Simulation summary

Q: What does DFT-r2SCAN give for an H atom (of a hydroxyl; nearest O at 0.997 and 1.71 Å; its O has Ga at 1.86 Å (which has 5 O), Ga at 1.94 Å (5 O)) at interstitial H (charge +1; as a hydroxyl; nearest metals Ga at 2.3 Å, Ga at 2.3 Å, Ga at 2.5 Å, Ga at 3.3 Å and Ga at 3.3 Å) in amorphous ternary oxide containing gallium and zinc in a mole ratio of 5 to 1 (remark: such values missed their lab check, which had only other elements; a learned potential made the glass)?
A: The nuclear quadrupole coupling constant C_Q of ²H is 0.198 MHz and the asymmetry parameter η of the electric field gradient tensor is 0.19.

Task: estimate the HISS result for interstitial-type O defect near the boundary of non-crystalline Al2O3 on non-crystalline SiO2 (in amorphous Al2O3, 2.6 Å from interface 1, coordinated by 1 Al and 1 Si in charge state +1 and by 1 Al and 1 Si in charge state -2) (remark: one site in one model; includes a wider rearrangement of the stack; the defect moves or rebonds away from this site; not converged with the cell's size; an unsure charge correction; its depth differs with its charge; the same calculation in HSE06 missed its lab check).
Answer: spacing of the (q/q−1) and (q+1/q) charge transition levels, U_eff = ε(q/q−1) − ε(q+1/q), at q = -1 0.17 eV

Q: What does r2SCAN+rVV10 give for Pca2₁ ZrO2 with 6.25% Sn on the cation sites (film orientation (001), biaxial strain -2%, one Zr30Sn2O64 SQS, switching path: uniform, polar ↔ spacer layer swap)?
A: The V‡ per cation site is 33.02 Å3 and the theoretical VBM–CBM gap (at the transition state) is 4.38 eV.

Q: What does HISS give for Os on Mg's site in MgO (space group Fm-3m) (net spin 3 μB at charge +3 and 2 μB at charge +2) (remark: such values missed their lab check)?
A: The relaxation energy in charge state +3, from the equilibrium geometry of charge state +2 is 1.20 eV, the mean number of phonons emitted (Huang–Rhys factor) on relaxing in charge state +3 from the charge +2 geometry is 15, the ħΩ (charge +3, +3/+2 configuration coordinate) is 79 meV, the relaxation energy in charge state +2, from the equilibrium geometry of charge state +3 is 1.21 eV, the mean number of phonons emitted (Huang–Rhys factor) on relaxing in charge state +2 from the charge +3 geometry is 15 and the ħΩ (charge +2, +3/+2 configuration coordinate) is 76 meV.